Formula; System; Method; Remark; Magnesium-25 hyperfine interaction along the principal axis of weakest coupling [MHz]; Intermediate-magnitude principal value of the ²⁵Mg hyperfine tensor [MHz]; Principal value of A(²⁵Mg) with the greatest magnitude [MHz]
AlN; Hf–Mg complex (Hf_Al–Mg_Al), charge -1, spin 1/2, about Cs symmetry, nucleus: Mg with 4 N at 2.01 to 2.07 Å, part of the defect, 3.11 Å from the atom with the most spin; HSE06; the isotropic part lacks core polarization; 0.06; 0.07; -0.09
h-BN; C–Mg complex (C_B–Mg_B), at the measured lattice, charge -1, spin 1/2, about C1 symmetry, nucleus: Mg with 4 N at 1.88 to 2.23 Å, part of the defect, 2.75 Å from the atom with the most spin; HSE06; "this charge is never the stable one; the isotropic part lacks core polarization"; -5.63; -5.73; -7.53
MgO; B–B complex (B_Mg–B_Mg), charge +1, spin 1/2, about C2 symmetry, nucleus: Mg with 6 O at 2.00 to 2.15 Å and 1 B at 2.43 Å, 2.43 Å from the atom with the most spin, mean of 2 alike; HSE06; "this charge is never the stable one; the isotropic part lacks core polarization"; -0.86; -0.91; -1.36